Simulation summary

Q: What does ωB97M-V//ωB97X-D3(BJ) give for the reactant complex of the gas-phase ligand exchange TaCl5 + SiH(CH3)3 → TaHCl4 + SiCl(CH3)3 (singlet) (remark: not checked against measurements)?
A: The enthalpy at 298 K with respect to the infinitely separated reactants is -46.1 kJ mol⁻¹.

Task: estimate the PBE0-D3(BJ)//ωB97X-D3(BJ) result for the pre-reactive complex in the gas-phase reaction of MoCl5 with Si(CH3)(OSiH3)3 to give Mo(CH3)Cl4 and SiCl(OSiH3)3 (doublet; second reactant: a molecular model of a methyl; surface modeled: a low-k organosilicate) (remark: not checked against measurements).
Answer: enthalpy at 298 K with respect to the infinitely separated reactants -38.4 kJ mol⁻¹

Task: estimate the PW6B95-D3(BJ)//ωB97X-D3(BJ) result for the entrance-channel complex of HfCl4(g) + Si(O)(OSiH3)2(g) → Hf(OSiCl(OSiH3)2)Cl3(g) (singlet; second reactant: a molecular model of a silanone, which is an Si=O; surface modeled: silica) (remark: not checked against measurements).
Answer: enthalpy at 298 K with respect to the infinitely separated reactants -103.8 kJ mol⁻¹

Q: What does ωB97M-V//ωB97X-D3(BJ) give for the complexed product pair [Si(NH2)(OCH3)2(CH2CH2CH3)···Si(NH2)3(OCH3)] from the reaction of Si(OCH3)3(CH2CH2CH3) with Si(NH2)4 in the gas phase (singlet; second reactant: a molecular model of an amino group; surface modeled: silicon nitride) (remark: not checked against measurements)?
A: The enthalpy at 298 K with respect to the infinitely separated reactants is -35.9 kJ mol⁻¹.